{"compound": "non-crystalline InGaZnO4", "system": "O atom (bonded to 1 In and 3 Zn; 3.41 Å from the defect) at an O vacancy (charge 0; the missing O was bonded to 2 In, 1 Ga and 1 Zn; nearest metals In at 1.8 Å, Zn at 1.9 Å, Ga at 2.2 Å, In at 2.7 Å and Zn at 3.2 Å)", "method": "r2SCAN", "remark": "not checked against measurements; a learned potential made the glass; with the core hole its sign may differ", "initial-state ΔBE(O 1s) vs. the O mean in the defect-free film [eV]": 0.26, "initial-state oxygen 1s core-electron binding energy minus that of the same atom without the defect [eV]": 0.15}
{"compound": "a-InGaO (In:Ga = 1:2)", "system": "O atom (bonded to 3 Ga; 3.10 Å from the defect) at an O vacancy (charge +2; the missing O was bonded to 1 In and 2 Ga; nearest metals Ga at 1.7 Å, Ga at 1.9 Å, In at 2.2 Å, In at 3.2 Å and Ga at 3.5 Å)", "method": "r2SCAN", "remark": "not checked against measurements; a learned potential made the glass; without the cell's charged background, about 0.2 eV higher per unit of positive charge; with the core hole its sign may differ", "initial-state ΔBE(O 1s) vs. the O mean in the defect-free film [eV]": 0.34, "initial-state oxygen 1s core-electron binding energy minus that of the same atom without the defect [eV]": 0.07}